crystal  space group  case  method  ΔV/V_0 at 1% tensile strain [%]  ΔV/V_0 at 2.5% tensile strain [%]  ΔV/V_0 at 5% tensile strain [%]  ΔV/V_0 at 7.5% tensile strain [%]  ΔV/V_0 at 10% tensile strain [%]  ΔV/V_0 at 12.5% tensile strain [%]
PtAl2  Fm-3m  fluorite-type structure, in tension along [111], other stresses relaxed  r2SCAN meta-GGA  0.3  0.7  1.4  2.1  2.7  3.0